r²SCAN predicts that an H atom (neighbours In at 1.79 Å (which has 4 O), In at 2.14 Å (5 O); nearest O at 2.62 and 2.77 Å) at an O vacancy holding two H (charge +1; as two H on metals; the missing O was bonded to 2 In and 2 Zn; nearest metals In at 2.0 Å, In at 2.2 Å, Zn at 2.2 Å, Zn at 2.3 Å and Ga at 3.4 Å) in underdense amorphous InGaZnO4 of density 5.24 g/cm³ (remark: a learned potential made the glass; this form is never the stable one in HSE06) has a l = 0 component of the spin population in the atom's PAW augmentation sphere of 0.001 electrons.